Calculations on Ag5As (Amm2) with r²SCAN yield a 4d-projected local density of states at the Fermi level per eV per silver atom of 0.040, a 4s-projected local density of states at the Fermi level per eV per arsenic atom of 0.044 and a 4p-projected local density of states at the Fermi level per eV per arsenic atom of 0.49.
Calculations on NbPdAu (Pnma, #62) with r²SCAN yield a small-sphere absorption in water over the 400–700 nm range of 13 μm²/μm³ and a small-sphere absorption in water over the 700–1350 nm range of 3.8 μm²/μm³.
Calculations on Ca(SCN)2·4H2O (P3221) with r2SCAN+rVV10 shifted to the HSE06 gap yield a static refractive index n(0) of 1.72, a high-frequency relative permittivity of 2.94, an index of refraction at 589 nm of 1.75, a long-wavelength Δn of 0.028, a birefringence at a wavelength of 589 nm of 0.028 and an Abbe number (ν_d) of 31.
With r²SCAN, we obtain for K2Zn2TeO6 (C2/m) a volume of 13.9 Å³ per atom.